[DFT (r2SCAN)] amorphous InGaZnO4 of low density (5.53 g/cm³), O atom (bonded to 2 In and 1 Zn; 3.58 Å from the defect) at interstitial H (charge -1; as a hydroxyl; nearest metals In at 2.6 Å, Ga at 2.6 Å, Ga at 3.1 Å, In at 3.3 Å and Ga at 3.4 Å) (remark: not checked against measurements; a learned potential made the glass; metals trap two of the electrons, and in HSE06 such forms are almost never as stable as charge +1; without the cell's charged background, about 0.2 eV higher per unit of positive charge; with the core hole its sign may differ): initial-state O 1s core-level shift (CLS) from the mean O binding energy in the defect-free film = -0.20 eV, ΔEB(O 1s, initial state) with respect to the same site in the defect-free cell = 0.17 eV